Calculated properties

TiN(111) with a full layer of F in place of the next N layer, with adsorbed NH₂ (non-dissociative adsorption, θ = 1.08 nm⁻²) was studied in r2SCAN+rVV10 (remark: an idealized termination; a bond of the surface opens), where its shortest N_ads–Ti_surf bond distance equals 2.15 Å and its largest change in d(N–H) from the free to the adsorbed molecule equals -0.005 Å.